compound, space group, functional, shear modulus μ [GPa], elastic modulus [GPa]
SnBa3O, No. 194, r²SCAN+rVV10, 23, 55
VNiCl6, No. 146, r²SCAN+U, 7, 19
Ti11CrGa6, P-31m, r²SCAN, 73, 180
W3O8, No. 2, r²SCAN+U, 26, 61
CsBiTe2, R-3m, r²SCAN+rVV10, 16, 40
NiMnSi2, No. 4, r²SCAN, 110, 276
SnGa4AgSb3, No. 215, r²SCAN+rVV10, 27, 70
BiSnCdSr2Na, No. 156, r²SCAN+rVV10, 25, 59
NbTiN2, No. 194, r²SCAN, 182, 455
HfGeS, No. 129, r²SCAN, 88, 217
lanthanum dialuminide, No. 65, r²SCAN, 47, 113
ZnSi3P2, No. 5, LAK, 65, 159